Computed values

Within r2SCAN ΔSCF on r2SCAN+rVV10 geometries, an O atom (bonded to 2 Si; one of 4 alike) of gaseous octamethylcyclotetrasiloxane (OMCTS) (isolated, in vacuum) is found to have an O 1s BE (vs. E_vac, one-point calibration to experiment) of 537.10 eV, an O 1s BE shift from O with 2 bonded H neighbors in H₂O vapor of -2.80 eV, an O 1s BE shift, initial-state part (reference: O bonded to 2 H in gas-phase H₂O) of -0.69 eV and a final-state contribution to the O 1s core-level shift relative to O bonded to 2 H in gas-phase H₂O of -2.11 eV. Within r2SCAN-D4//ωB97X-D3(BJ), the Mg(NCO)⁺ + Cl + 2e⁻ channel in electron ionization of gaseous MgCl(NCO) (remark: not checked against measurements) is found to have a 0 K thermochemical threshold energy of 12.53 eV.